{"formula": "Sn2Mo2SSe7", "sg": "P3m1", "case": "(11-20) plane strained biaxially by -0.8%", "xc": "rev-vdW-DF2", "electronic DOS in a window of about ±0.4 eV centered on the Fermi energy [states/eV per atom]": 0.390, "strain energy Es [meV/atom]": 0.900, "mean biaxial stress (tension positive) [GPa]": -0.670}
{"formula": "Ta3V8W", "sg": "R3m", "case": "+2.4% biaxial strain in the (0001) plane", "xc": "LAK", "electronic DOS in a window of about ±0.4 eV centered on the Fermi energy [states/eV per atom]": 0.734}
{"formula": "intermetallic NbMo3", "sg": "P2/m", "xc": "DFT-PBE", "electronic DOS in a window of about ±0.4 eV centered on the Fermi energy [states/eV per atom]": 0.527}
{"formula": "intermetallic RuCu4Al10", "sg": "R-3m", "case": "(0001) plane strained biaxially by +0.8%", "xc": "DFT-PBE", "electronic DOS in a window of about ±0.4 eV centered on the Fermi energy [states/eV per atom]": 0.339}
{"formula": "Ni12CdAl3", "sg": "P4/mmm", "xc": "DFT (LDA)", "electronic DOS in a window of about ±0.4 eV centered on the Fermi energy [states/eV per atom]": 1.034, "degree of spin polarisation around EF [%]": -21.92, "max. atomic spin moment ms [μB]": 0.232}
{"formula": "MoReS2Te2", "sg": "Imm2", "case": "+1.5% biaxial strain in the (001) plane", "xc": "DFT-PBE", "remark": "doubtful", "electronic DOS in a window of about ±0.4 eV centered on the Fermi energy [states/eV per atom]": 0.420}
{"formula": "ZrMo3S8", "sg": "Pmm2", "case": "-1.2% biaxial strain in the (010) plane", "xc": "rev-vdW-DF2", "remark": "doubtful: the average over energy may be far from the value at the Fermi level itself, and can even change the other way", "electronic DOS in a window of about ±0.4 eV centered on the Fermi energy [states/eV per atom]": 0.306}
{"formula": "nickel bismuth antimonide Ni4Bi3Sb", "sg": "P-3m1", "case": "ordered, space group P-3m1, 25% unlike pairs", "xc": "DFT-PBE", "electronic DOS in a window of about ±0.4 eV centered on the Fermi energy [states/eV per atom]": 0.597}